DFT results

Calculations on Cs₂AuCuTeSe (P1, #1) with PBEsol (remark: doubtful: it relaxed to a cell whose proportions differ from the given one's by over 8%) yield an incompressibility of 14 GPa.
With PBEsol, we obtain for CdIn₄As₄Se (R3m, #160) an incompressibility of 55 GPa.
With PET-OMat-S (machine-learned potential), we obtain for Ca2Ag4Sn3Ge (Amm2) an incompressibility of 52 GPa.
Calculations on Sr2ZnNP (P21/m) with PET-OMAD-S (machine-learned potential) yield an incompressibility of 56 GPa.
Calculations on MgSc₂B₆ (P6/mmm, #191) with r2SCAN yield an incompressibility of 182 GPa.
Calculations on RuIrS₄ (P2₁/c, #14) with MACE-MPA-0 (machine-learned potential) yield an incompressibility of 210 GPa.
With PBEsol, we obtain for LaYSi₂ (Amm2, #38) an incompressibility of 80 GPa.
With PBEsol, we obtain for Pt5Cu3 (R-3m) an incompressibility of 245 GPa.